caesium platinide [Fm-3m]
functional: DFT-LDA
calculated Eg: 1.3 eV

Ba2LaSbO6 [Fm-3m], in the Ba2YSbO6 lattice
functional: r2SCAN meta-GGA
remark: without LO-TO splitting
highest Γ-point phonon frequency: 845 cm^-1

NiCoO2 [R-3m], (0001) in-plane biaxial strain of +1.2%
functional: rigid-ion Morse (force field)
E_strained − E_unstrained: 1.732 meV/atom
average of the two in-plane principal stresses (tension taken as positive): 1.701 GPa

Cu6Ag2Ge [Imm2]
functional: HSE06 hybrid DFT
DOS near EF (about ±0.4 eV): 0.223 states/eV per atom
mixing enthalpy with respect to I4/mmm Cu8Ge and I4/mmm Ag8Ge: 60.76 meV/atom

Ti2NiAu [P4mm]
functional: HSEsol
average volume per atom: 15 Å^3/atom

purple plague (AuAl2) [Fm-3m]
functional: HSE06 hybrid DFT
remark: without LO-TO splitting
highest Γ-point phonon frequency: 258 cm^-1

Sc2ZrIn [P4/mmm], (001) in-plane biaxial strain of -2%
functional: r²SCAN+D3(BJ)-ATM
average volume per atom: 23 Å^3/atom

ordered CdSiAs0.5Sb1.5 [C2]
functional: HSE06 hybrid DFT
orientationally averaged effective hole mass (harmonic average): 0.124 mₑ

CsSr2O6I [R3]
functional: HSE06+BSE
Eb^exc of the direct-exciton ground state: 1.723 eV

SnSi3 [P3m1]
functional: SevenNet-l3i5 (machine-learned potential)
average volume per atom: 24 Å^3/atom

Ga3P2Sb [I-4m2], external pressure of 1.5 GPa
functional: DFT (PBEsol)
lowest Γ-point phonon frequency excluding acoustic modes (imaginary reported as negative): 58.18 cm^-1
lattice thermal conductivity (κxx + κyy + κzz)/3 at 300 K: 22.80 W m-1 K-1
lattice thermal conductivity κ⊥ (normal to c) at 300 K: 26.24 W m-1 K-1
average κL at 300 K (isotopically pure): 23.66 W m-1 K-1

HfOsCoGa [F-43m]
functional: PET-OMat-S (machine-learned potential)
average volume per atom: 15 Å^3/atom

PtPbBiO6 [P312], -1.2% biaxial strain in the (0001) plane
functional: HSE06 hybrid DFT
calculated Eg: 0.0 eV

LaY2Cd [P4/mmm]
functional: TASK
DOS near EF (about ±0.2 eV): 1.050 states/eV per atom
average band velocity magnitude at EF: 3.209 10⁵ m/s

SrZnSi2N4 [I-4], in the CaZnSi2N4 lattice
functional: HSE06 hybrid DFT
calculated Eg: 3.5 eV

GdCo2Ge2 [I4/mmm]
functional: r2SCAN meta-GGA
remark: not the ground state
net spin moment: 1.5 Bohr magnetons per atom

CaClBr [P21/m]
functional: r2SCAN meta-GGA
a-axis length: 5.693 angstrom
cell parameter along the b axis: 4.337 angstrom
lattice parameter c: 7.283 angstrom
density ρ: 3.024 g/cc
average nearest-neighbour interatomic distance: 2.839 angstrom
mean separation ⟨d⟩ between calcium and its 7 closest neighbors: 2.920 angstrom

NaMgZnBO3Br2 [R3]
functional: mBEEF
formation energy per atom: -2.2 eV/atom

LaInAlGe2 [P3m1], in the SrInAlGe2 lattice
functional: HSE06 hybrid DFT
calculated Eg: 0.0 eV

Mg2CaI6 [C2/m]
functional: rVV10
orientationally averaged effective hole mass (harmonic average): 0.638 mₑ
modulus of rigidity (Hill average): 8.99 GPa
VRH Young's modulus: 23.13 GPa
Voigt-Reuss-Hill Poisson ratio ν_VRH: 0.287

VTl2F4 [I4/mmm]
functional: HSE06 hybrid DFT
average volume per atom: 18 Å^3/atom

BaMg2AgAl [I4mm]
functional: DFT-LDA
average volume per atom: 25 Å^3/atom

Hg5ZnS5Te [Cm], in the Pb5ZnS5Te lattice
functional: HSE06 hybrid DFT
calculated min. direct gap: 0.724 eV

ordered Cs0.75K0.25I [Cmmm]
functional: DFT (PBEsol)
conduction-band effective mass: 0.34 mₑ

ordered Hf1.5Ti0.5CN [Cmmm]
functional: PET-OMat-S (machine-learned potential)
average volume per atom: 12 Å^3/atom

NaRbS [P42/mmc]
functional: HSE06 hybrid DFT
formation energy per atom: -1.0 eV/atom

Bi2OSe2 [Cmc21], in the Bi2OS2 lattice
functional: r2SCAN meta-GGA
average nearest-neighbour interatomic distance: 2.476 angstrom
Se-site bond distance averaged over the first neighbor shell: 3.068 angstrom

ordered Mn3In0.5Ga0.5C [Fm-3m]
functional: PET-OMat-S (machine-learned potential)
lowest Γ-point phonon frequency excluding acoustic modes (imaginary reported as negative): 125.0 cm^-1

HgZn4Te5 [I-4m2], +2.4% shear strain between [100] and [001]
functional: PET-OMat-S (machine-learned potential)
remark: without LO-TO splitting
highest Γ-point phonon frequency: 185 cm^-1

CaAlGa3O7 [P1]
functional: HSE06 hybrid DFT
remark: without LO-TO splitting
highest Γ-point phonon frequency: 879 cm^-1

RbYIn2F6 [R3], external pressure of 1.5 GPa
functional: PET-OMat-S (machine-learned potential)
lowest Γ-point phonon frequency excluding acoustic modes (imaginary reported as negative): 15.78 cm^-1

Sn3Si2Ge [Imm2], -0.5% biaxial strain in the (001) plane
functional: PBE0-1/3
lowest Γ-point phonon frequency excluding acoustic modes (imaginary reported as negative): 69.47 cm^-1